First-principles data

| compound | system | functional | remark | result |
|---|---|---|---|---|
| amorphous InGaO_x (In/Ga = 1/2) | O atom (bonded to 1 In and 2 Ga; 2.92 Å from the defect) at an O vacancy holding one H (charge -1; as H on metal; the missing O was bonded to 1 In and 3 Ga; nearest metals In at 2.0 Å, Ga at 2.1 Å, Ga at 2.2 Å, Ga at 2.4 Å and Ga at 3.2 Å) | HSE06 on r2SCAN geometries | such values missed their lab check; a learned potential made the glass; metals trap two of the electrons, and in HSE06 such forms are almost never as stable as charge +1 | quadrupole coupling C_Q of ¹⁷O 4.73 MHz |
| an O vacancy with added 2 F near the interface of amorphous SiO2 on amorphous InGaZnO4 (model 2) | 2.3 Å into the amorphous InGaZnO4 from interface 1 | HSE06 | one site in one model; the defect moves or rebonds away from this site; an unsure charge correction; a lower structure may be missing; not checked against measurements | binding energy (positive if bound) relative to 2 separate atoms of interstitial F 7.0 Å into the amorphous InGaZnO4 (Fermi level at the VBM of amorphous InGaZnO4) -4.65 eV; binding energy (positive if bound) relative to 2 separate atoms of interstitial F 7.0 Å into the amorphous InGaZnO4 (Fermi level at mid-gap of amorphous InGaZnO4) 1.51 eV; binding energy (positive if bound) relative to 2 separate atoms of interstitial F 7.0 Å into the amorphous InGaZnO4 (Fermi level at the CBM of amorphous InGaZnO4) 1.51 eV |